DFT results

Compound	System	Method	Remark	Result
palladium cluster (n = 6) on a bare TiC(100) substrate	lowest flat-lying form	r²SCAN+rVV10	-	shortest Pd-Pd distance within the cluster 2.78 Å; shortest distance to a surface C atom 1.98 Å; net Bader charge on the cluster -1.09 e; net Hirshfeld spin moment on the cluster 0.0 μB; adhesion energy against the free cluster frozen in this shape (positive if bound) 15.24 eV
bare Si(111), with adatoms and rest atoms (2×2)	C atom (bonded to 3 H and C) of intact adsorbed EtSH, coverage 0.65 per nm²	PBEsol ΔSCF on r²SCAN+rVV10 geometries	its lab check passed, but had no case like this; the real surface's full reconstruction is left out; at best metastable, as a reacted form is lower	core-level C 1s binding energy (from the vacuum level of the adsorbate-free surface, calibrated to one measured line) 290.44 eV